Task: estimate the r²SCAN+rVV10 result for the etch step (*O)2SiF2 + CHF3(g) → (*O)SiF3 + *OCHF2 (CHF3 breaking the Si-O back bond; once the site has reacted with 1 HF) on α-cristobalite SiO2(101) surface with 4.9 single silanols/nm² (supercell cross-section 1.63 nm²) (remark: charges from the smooth valence density).
Answer: net Bader charge on the Si atom involved in the reaction at the transition state 3.29 e, net Bader charge on the O atom involved in the reaction at the transition state -1.54 e, net Bader charge on the C atom involved in the reaction at the transition state 1.65 e and net Bader charge on the F atom involved in the reaction at the transition state -0.83 e